First-principles data

formula & symmetry & system & functional & remark & result \\
\hline
alpha-quartz silicon(IV) oxide & No. 154 & vacant Si site paired with a Hf substitutional on Si, charge 0, atom: O with 2 O at 1.44 to 1.48 Å and 1 Hf at 2.44 Å, part of the defect & r²SCAN ΔSCF & such values missed their lab check & initial-state contribution to the O 1s core-level shift relative to the perfect crystal 5.13 eV \\
hydroxylated monoclinic HfO2(-111), with 2.3 terminal OH and 2.3 bridging OH per nm² & - & O atom (in C6H18HfN3O3; bonded to 2 O) of the adsorbed product of the step O-Hf(NMe2)3* + O3 → O-Hf(NMe2)2(NMeCH2-OOOH)* (earlier: Hf(NMe2)4 binds at O-H and loses NMe2 as HNMe2), coverage 0.76 per nm² & r²SCAN ΔSCF on r²SCAN+rVV10 geometries & not checked against measurements; the product may have lower forms & initial-state part of the O 1s shift (relative to O bonded to 2 O in gaseous O3) -4.58 eV \\
bare (0001) surface of α-Al$_2$O$_3$ & - & O atom (in C2F3O2; bonded to C; accepting an H bond from O) of reacted CF3COOH (split into C2F3O2 (on Al) and H (on O)), surface coverage 0.73 nm⁻² & r²SCAN ΔSCF on r²SCAN+rVV10 geometries & its lab check passed, but had no case like this; other products may be lower & O 1s core-level shift excluding final-state screening, relative to the same line of the substrate 1.43 eV \\